{"formula": "IrNiCl5", "sg": "No. 12", "xc": "r2SCAN+U+rVV10", "volume per atom [Å³ per atom]": 21.2}
{"formula": "Sn2Ir11RhSc2B2", "sg": "No. 8", "xc": "r²SCAN", "volume per atom [Å³ per atom]": 14.4}